DFT results

The (1 0 0) surface plane of MgZr2Sn (space group No. 139) (8.6 Å thick layer) was studied in WC, where its density of states within about 0.2 eV of the Fermi level equals 0.925 states/eV per atom.
Within LDA, the (1 0 0) surface plane of NbRh5 (space group No. 65) (5.7 Å thick layer) is found to have a density of states within about 0.2 eV of the Fermi level of 1.519 states/eV per atom.
NiAgCu2 (space group No. 166) was studied in vdW-DF3-opt2, where its density of states within about 0.2 eV of the Fermi level equals 0.542 states/eV per atom and its mean Fermi velocity equals 5.407 10⁵ m/s.
Within HSE12, the (1 0 0) surface plane of Nb2Te3 (space group No. 12) (18.6 Å thick layer) is found to have a density of states within about 0.2 eV of the Fermi level of 0.318 states/eV per atom.
Within HSE06, the (11-20) surface plane of Cu3Sn (space group No. 194) (8.2 Å thick layer) is found to have a density of states within about 0.2 eV of the Fermi level of 0.319 states/eV per atom.
Within PBEsol, the (1 1 0) surface plane of Mo4Rh5Zn (space group No. 123) (3.9 Å thick layer) is found to have a density of states within about 0.2 eV of the Fermi level of 0.999 states/eV per atom.
NbSn2 (space group No. 140) was studied in HSE06, where its density of states within about 0.2 eV of the Fermi level equals 0.473 states/eV per atom.
A (11-20) thin film of Mg4Pt2GaGe (film thickness ~11 Å, plane indexed on the ordered lattice, Cd replacing the outermost Mg atoms) was studied in r2SCAN (remark: doubtful), where its density of states within about 0.2 eV of the Fermi level equals 0.376 states/eV per atom.
A (10-10) thin film of MgPdGa (film thickness ~8 Å, plane indexed on the ordered lattice, Y replacing the outermost Ga atoms) was studied in HSE06, where its density of states within about 0.2 eV of the Fermi level equals 0.408 states/eV per atom.
The (1 0 0) surface plane of Mg2Ru2P (space group No. 127) (9.0 Å thick layer) was studied in r2SCAN+SOC, where its density of states within about 0.2 eV of the Fermi level equals 0.384 states/eV per atom.
monoclinic VTe2 (space group C2/m) was studied in rVV10, where its density of states within about 0.2 eV of the Fermi level equals 0.633 states/eV per atom, its spin polarisation near the Fermi level equals -5.70 % and its largest spin moment on one atom equals 0.873 μB.
Within HSE06+D3(BJ), an isolated sheet of Cu2Sb2S5 (space group No. 12) (1 ML) is found to have a density of states within about 0.2 eV of the Fermi level of 0.416 states/eV per atom.
The (0 0 1) surface plane of cubic Zr2C (9.3 Å thick layer) was studied in PBEsol, where its density of states within about 0.2 eV of the Fermi level equals 0.632 states/eV per atom.
The (1 0 0) surface plane of Be4B (space group No. 129) (5.0 Å thick layer) was studied in PBEsol, where its density of states within about 0.2 eV of the Fermi level equals 0.237 states/eV per atom.
Ni3Cu (space group No. 166) was studied in PBEsol, where its density of states within about 0.2 eV of the Fermi level equals 1.376 states/eV per atom, its mean Fermi velocity equals 2.483 10⁵ m/s, its spin polarisation near the Fermi level equals -71.64 % and its largest spin moment on one atom equals 0.630 μB.
GaSnBi (space group No. 107) was studied in PBEsol+D3(BJ), where its density of states within about 0.2 eV of the Fermi level equals 0.522 states/eV per atom and its mean Fermi velocity equals 10.93 10⁵ m/s.
Within MS1, the (001) surface of RhPt2Bi4 (space group C2/m) (18.2 Å film) is found to have a density of states within about 0.2 eV of the Fermi level of 0.517 states/eV per atom.
AuAg4In (space group No. 156) was studied in r2SCAN, where its density of states within about 0.2 eV of the Fermi level equals 0.260 states/eV per atom.
The (1 1 0) surface plane of Zr2CoGe (space group No. 11) (9.0 Å thick layer) was studied in HSE06, where its density of states within about 0.2 eV of the Fermi level equals 0.509 states/eV per atom.
Within r2SCAN, VRh2Pt (space group No. 40) is found to have a density of states within about 0.2 eV of the Fermi level of 0.725 states/eV per atom.
Within PBEsol, a (001) film of Zr3Se4 (about 12 Å thick, with Te for the outermost Se) is found to have a density of states within about 0.2 eV of the Fermi level of 0.441 states/eV per atom.
Within PBEsol, the (1 1 0) surface plane of TiRhCoZn (space group No. 216) (10.4 Å thick layer) is found to have a density of states within about 0.2 eV of the Fermi level of 0.601 states/eV per atom.
The (1 1 0) surface plane of Mg3Sc4Cu (space group No. 123) (9.2 Å thick layer) was studied in HSE06 (remark: doubtful), where its density of states within about 0.2 eV of the Fermi level equals 0.851 states/eV per atom.
SrAuZnSi2 (space group I-4m2) was studied in LDA, where its density of states within about 0.2 eV of the Fermi level equals 0.233 states/eV per atom.
Within r2SCAN, the (110) surface of ZnIn8 (space group I4/mmm) (14.0 Å film) (remark: doubtful) is found to have a density of states within about 0.2 eV of the Fermi level of 0.358 states/eV per atom.
Within HISS, the (1 1 0) surface plane of V4MoMn5 (space group No. 123) (4.0 Å thick layer) (remark: doubtful) is found to have a density of states within about 0.2 eV of the Fermi level of 0.542 states/eV per atom.
The (1 0 0) surface plane of Ir4Al (space group No. 87) (9.0 Å thick layer) was studied in r2SCAN+SOC, where its density of states within about 0.2 eV of the Fermi level equals 0.836 states/eV per atom.
Within r2SCAN+SOC, the (1 0 1) surface plane of Ti2Ru3Ga (space group No. 123) (11.5 Å thick layer) is found to have a density of states within about 0.2 eV of the Fermi level of 0.463 states/eV per atom.
Within r2SCAN, the (1 1 0) surface plane of TaPd (space group No. 129) (11.6 Å thick layer) is found to have a density of states within about 0.2 eV of the Fermi level of 0.697 states/eV per atom.
Within vdW-DF-C09, the (001) surface of ZrVGe (space group I4/mmm) (14.4 Å film) is found to have a density of states within about 0.2 eV of the Fermi level of 0.664 states/eV per atom.
The (1 0 0) surface plane of Sc4CS3 (space group No. 139) (7.6 Å thick layer) was studied in PBEsol, where its density of states within about 0.2 eV of the Fermi level equals 0.367 states/eV per atom.
The (1 1 0) surface plane of Co3CuAl2 (space group No. 99) (5.9 Å thick layer) was studied in HISS, where its density of states within about 0.2 eV of the Fermi level equals 0.193 states/eV per atom, its spin polarisation near the Fermi level equals 39.17 % and its largest spin moment on one atom equals 1.828 μB.